Compound	Symmetry	System	Theory	Remark	Electron effective mass [m_e]	experiment
Zr3Si5C8	#156	-1% uniaxial strain along [0001]	GGA-PBE	-	0.93	-
Sc2GeSiO7	#8	+1.6% biaxial strain in the (001) plane	GGA-PBEsol	-	2.12	-
Y3Sc2InN6	Cm	-0.75% biaxial strain in the (010) plane	DFT-LDA	-	0.32	-
Li2NbBiO6	R-3	+2.25% biaxial strain in the (0001) plane	SCAN	-	0.65	-
Sb2SeTe2	-	two-dimensional crystal, +1.5% biaxial strain in its plane	DFT-LDA	-	0.10	-
Ga3AlP4	Pmm2	-1% uniaxial strain along [001]	GGA-PBE	doubtful	0.31	-
Mg2Pb3Se5 (magnesium lead selenide)	#139	-1.6% uniaxial strain along [100]	GGA-PBE	-	0.21	-
SnGe4C	#4	-	r²SCAN	-	0.08	-
Ga4GeS8	#12	-	PBE+D3(BJ)	-	0.15	-
SnSe (tin selenide)	-	two-dimensional crystal, -1% biaxial strain in its plane	GGA-PBE	doubtful	0.11	-
CdSnMgO3 (cadmium tin magnesium oxide)	#25	-	TPSS	-	0.43	-
ordered Si0.5Ge0.5	#11	-	r²SCAN	-	0.26	-
Ta2O5 (tantalum oxide)	#8	+1.5% uniaxial strain along [001]	GGA-PBEsol	-	2.29	-
Mg3SeTe2	Imm2	-	TPSS	-	0.19	-
PbCdSnH2 (lead cadmium tin hydride)	#156	-	r²SCAN	-	0.80	-
ZnGaAlO4 (zinc gallium aluminum oxide)	#74	+1% biaxial strain in the (001) plane	GGA-PBEsol	-	0.28	-
SnPbBr4 (tin lead bromide)	#10	+1.8% shear strain between [010] and [001]	DFT-LDA	-	0.37	-
SeI2	#136	-	r2SCAN+D3(BJ)	-	0.50	-
TiPtS4 (titanium platinum sulfide)	#10	-	GGA-PBE	doubtful: the gap is so narrow that the bands may be inverted	0.38	-
GaAlInScN4	#74	-1.6% biaxial strain in the (010) plane	GGA-PBEsol	-	0.27	-
MgZn5O6 (magnesium zinc oxide)	#146	-	PBE+D3(BJ)	-	0.19	-
SrTiO3 (strontium titanium oxide)	#74	-2.4% biaxial strain in the (001) plane, other dimensions held	DFT-LDA	-	0.56	SrTiO3 (phase not stated): electron mass = 5.1 m_e (7.5e+19 carriers per cm³, 4.2 K, density-of-states, all ellipsoids, n-type hydrogen-reduced, magnetic susceptibility)
ScAlO3 (scandium aluminum oxide)	#167	-	GGA-PBE	-	2.12	-
Sc2InN3 (scandium indium nitride)	#164	-2% uniaxial strain along [0001]	r²SCAN	-	0.55	-